{"formula": "ordered Ga0.75Al0.25P", "sg": "P-43m", "case": "point defect In_Ga, ordered alloy", "xc": "r²SCAN", "Q_Bader(In), q = 0 [e]": 0.95}